Computed values

Formula & System & Functional & Remark & Result \\
\hline
CH$_3$C(C)C on Rh(111) & - & rev-vdW-DF2 & - & net Bader charge on the adsorbate -0.56 e; work function change on adsorption (one adsorbate per 1.01 nm²) -0.46 eV; highest harmonic wavenumber of the adsorbate 3027 cm-1 \\
GeH$_4$ on Cl-terminated Si$_{0.5}$Ge$_{0.5}$(100)-(2×1), with one Cl per dimer atom & coverage 0.82 per nm², intact & r2SCAN+rVV10 & one random arrangement of the alloy & net Bader charge on the adsorbate 0.01 e; vacuum level shift on adsorption 0.00 eV \\
ZnEt2 adsorbed on bare β-Ga2O3(010) & coverage 0.73 per nm², intact & r2SCAN+rVV10 & the surface is metastable, as it has a lower form; at best metastable, as a reacted form is lower in r2SCAN+rVV10 & net Bader charge on the adsorbate 0.36 e; vacuum level shift on adsorption -0.95 eV \\
N$_2$H$_4$ adsorbate on clean α-quartz SiO$_2$(0001), siloxane-terminated & coverage 0.70 per nm², intact & r2SCAN+rVV10 & - & net Bader charge on the adsorbate 0.07 e; vacuum level shift on adsorption -0.55 eV \\
CHCHCHCCHO adsorbed on Cu(111) & - & rev-vdW-DF2 & - & net Bader charge on the adsorbate -0.99 e; work function change on adsorption (one adsorbate per 0.9 nm²) -0.64 eV; highest harmonic wavenumber of the adsorbate 3015 cm-1 \\
adsorbed Mo(cyclo-C(CHCH$_3$)CHCHCHCHCH) on the (111) facet of molybdenum & - & rev-vdW-DF2 & - & net Bader charge on the adsorbate -0.38 e; work function change on adsorption (one adsorbate per 1.2 nm²) -0.44 eV; highest harmonic wavenumber of the adsorbate 3115 cm-1 \\
WO((CH$_3$)$_3$CN)/W(110) & - & rev-vdW-DF2 & - & net Bader charge on the adsorbate -1.08 e; work function change on adsorption (one adsorbate per 1.14 nm²) -0.73 eV; highest harmonic wavenumber of the adsorbate 3015 cm-1 \\
adsorbed PF$_3$ on Ru(0001) with preadsorbed O at 7.5 atoms/nm² & 1.59 nm² cell & rev-vdW-DF2 & - & net Bader charge on the adsorbate 0.07 e; work function change on adsorption -0.02 eV; highest harmonic wavenumber of the adsorbate 847 cm-1 \\
Hf(NMe2)4 adsorbed on 4H-SiC(0001), with one H on each top Si atom & coverage 1.02 per nm², intact & r2SCAN+rVV10 & - & net Bader charge on the adsorbate -0.01 e; vacuum level shift on adsorption -0.07 eV \\
Al(CH$_3$CH(CH$_2$)CH$_3$)(CH$_2$CHCH$_2$) adsorbed on Al/Ni-terminated NiAl(110) & - & rev-vdW-DF2 & - & net Bader charge on the adsorbate 0.31 e; work function change on adsorption (one adsorbate per 0.94 nm²) -0.64 eV; highest harmonic wavenumber of the adsorbate 3094 cm-1 \\
NH$_3$ on the pristine bixbyite In$_2$O$_3$ (111) surface & coverage 0.56 per nm², intact & r2SCAN+rVV10 & - & net Bader charge on the adsorbate 0.11 e; vacuum level shift on adsorption -0.50 eV \\
CH$_3$CHCHCH$_2$ on Ir(111) & - & rev-vdW-DF2 & - & net Bader charge on the adsorbate -0.02 e; work function change on adsorption (one adsorbate per 1.03 nm²) -0.91 eV; highest harmonic wavenumber of the adsorbate 3044 cm-1 \\